First-principles data

* monoclinic CaLi₂Br₄(110) slab (C2/m), 16.2 Å slab: r2SCAN meta-GGA electron affinity (EA) 2.12 eV
* marcasite-type NiSe₂(100) slab (Pnnm), 4.8 Å slab: r2SCAN meta-GGA electronic density of states near the Fermi level (within about 0.2 eV) 0.913 states/eV per atom
* tetragonal AlGa₃Pt₄Ca₂ (P4̄m2), V(Pt) (q = 0) center (site 2 of 3), 30-atom cell, chemical potentials of the pure elements: PET-OMAD-S (machine-learned potential) formation energy 1.93 eV
* monoclinic PdMg₁₁Ca (C2/m), V(Ca) (q = 0) center, 52 atoms per supercell: HSE06 hybrid DFT electronic density of states near the Fermi level (within about 0.4 eV) 0.409 states/eV per atom
* orthorhombic Al₈TaTi₃ (Amm2): vdW-DF electronic density of states near the Fermi level (within about 0.4 eV) 0.439 states/eV per atom
* tetragonal IrRu₂Hf₃(101) slab (P4/mmm), 9.2 Å slab: HSE06 hybrid DFT electronic density of states near the Fermi level (within about 0.2 eV) 0.340 states/eV per atom
* rhombohedral ZrSc₂N₂(112̄0) slab (R3̄m), 11.2 Å slab: r2SCAN meta-GGA surface energy σ 2.17 J m⁻²
* orthorhombic MgCa₄S₅ (Immm), V(Ca) (q = 0) center (site 2 of 2), 30 atoms per supercell: r2SCAN meta-GGA average outward movement of the atoms coordinating the defect site 0.044 Å, maximum atomic displacement in the host lattice 0.118 Å
* orthorhombic ZnMg₅ (Pmmm), Cd(Zn) center, substituted fraction x = 1/12: DFT (PBEsol) ΔE_sub -0.07 eV
* SnS (I4/m), (100) surface, 5.5 Å film: PET-OMAD-S (machine-learned potential) surface energy σ 0.12 J m⁻²
* C15 Cr₂Nb, Re(Cr) center, substituted fraction x = 1/16: r2SCAN meta-GGA electronic density of states near the Fermi level (within about 0.4 eV) 1.063 states/eV per atom
* tetragonal Au₂MgCaBa (I4̄m2), V(Ba) (q = 0) center, 25 atoms per supercell: r2SCAN+SOC electronic density of states near the Fermi level (within about 0.4 eV) 0.554 states/eV per atom